SrLaMgFeO6 (Cm, No. 8) by DFT-HSE06 -> computed VBM–CBM gap 2.3 eV
Ca7BeNb8F48 (R3m, No. 160) by DFT-r2SCAN -> V/N 19 Å^3/atom
TlBa4In3O10 (Pma2, No. 28) by DFT-r2SCAN -> computed VBM–CBM gap 1.0 eV
Sr4Ca3Pd17 (P-43m) by DFT-r2SCAN -> V/N 19 Å^3/atom
Cu2SnSeS2 (Cmc21, No. 36) by DFT-HSE06 -> computed VBM–CBM gap 0.6 eV
Cu16Se3S5 (P1, No. 1) by DFT-r2SCAN -> E_form -0.2 eV atom⁻¹
NiHf(BO3)2 (R-3, No. 148), point defect v_{O}[0] by r²SCAN+U -> change in total supercell magnetisation on introducing a vacancy 0.00 μB
Pt2In3(10-10) surface (P-3m1, No. 164) by DFT-r2SCAN -> work function 4.3 eV
NiPd3(001) surface (P4/nmm, No. 129) by DFT-r2SCAN -> work function 5.1 eV
MgNi2O4 (I41/amd), (001) surface by DFT-r2SCAN -> VBM depth below vacuum 5.4 eV
CaAgAsO4 (Cmcm, No. 63) by DFT-r2SCAN -> rigidity modulus 38 GPa, Young's modulus 101 GPa
ScTaMn2Ni8 (P-4m2, No. 115) by DFT-r2SCAN -> magnetic moment 0.8 μB/atom
MgAl2SiC3 (Pbca, No. 61) by DFT-r2SCAN -> E_form -0.2 eV atom⁻¹
Sr3TaF11 (Fmmm, No. 69), element: F, temperature: 800, vacancies: 0 by PET-MAD corrected by r²SCAN+rVV10, by classical dynamics -> log10 tracer self-diffusion coefficient of fluorine at 800 K with no defects introduced (DFT-corrected force-field MD, value or upper bound) -5.97 cm²/s, log F-ion conductivity (or upper bound) of the defect-free crystal at 800 K -1.00 log₁₀ of S/cm, activation energy of fluorine self-diffusion in the defect-free crystal from molecular dynamics with a DFT-corrected interatomic potential 0.36 eV
NdNiO3(001) surface (Pnma, No. 62) by DFT-r2SCAN -> surface energy per unit area 1.5 J m⁻²
BaHgSe2(111) surface (Pmc21, No. 26) by r²SCAN+rVV10 (remark: perhaps lowered by a distortion) -> surface energy per unit area 0.6 J m⁻²